DFT results

Task: estimate the r2SCAN+rVV10//rev-vdW-DF2 result for the reaction 5 MoH2Cp2(g) + 3 SiH3CH3(g) → Mo5Si3(s) + 53/5 CpH(g) + 36/5 H2(g) (remark: this method missed its lab check, putting depositions too far uphill).
Answer: reaction energy from total electronic energies 1.20 eV, reaction free energy at 200 °C with each gas at 1 bar -5.63 eV, reaction free energy at 300 °C with each gas at 1 bar -7.00 eV and reaction free energy at 400 °C with each gas at 1 bar -8.35 eV

Q: What does r2SCAN+rVV10//rev-vdW-DF2 give for the reaction Cu(hfac)(cod)(g) + 3/2 [Al(CH3)2Cl]2(g) + 10 H2(g) → CuAl(s) + 2 Al(CH3)3(g) + cod(g) + CH3CCH(g) + C2H4(g) + 3 HCl(g) + 2 H2O(g) + 6 HF(g) (cod: 1,5-cyclooctadiene, hfac: hexafluoroacetylacetonate) (remark: this method missed its lab check, putting depositions too far uphill)?
A: The reaction energy from total electronic energies is 2.78 eV, the reaction free energy at 200 °C with each gas at 1 bar is -0.09 eV, the reaction free energy at 300 °C with each gas at 1 bar is -0.88 eV and the reaction free energy at 400 °C with each gas at 1 bar is -1.65 eV.